Computed values

KCdBiBr₆ in P312 / WC / hole conductivity effective mass (directional harmonic mean): 2.518 m₀ / Hill-averaged shear modulus GH: 4.51 GPa / elastic stiffness constant C44: 4.51 GPa
Ni2Ge in P4/nmm / LDA (VWN) / average DOS within approximately ±0.2 eV of the Fermi level: 0.266 states/eV per atom
Ba₃OS₂ in P3̄m1, ordered, space group P3m1, 33% unlike pairs / GGA-PBEsol / energy measured from that of the P3̄m1 ordering with an unlike-pair fraction of 33%: 0.000 meV/atom
InB₂NSb₂ in Cm / r²SCAN / atomic volume: 19 Å3/atom